## initially adsorbate-free anatase TiO2(001) with 5.5 × 10¹⁴ O atoms/cm² replaced, 2 F for each O, reaction O(surface) + 2 HF(g) → 2 F(surface) + H2O(g), 1.28 nm² surface cell
HSE06//r²SCAN+rVV10 results
remark: not checked against measurements; the starting surface has a lower form
mean reaction energy (from zero up to this coverage): -1.85 eV
mean reaction energy (from 3.1 per nm² up to this coverage): -1.13 eV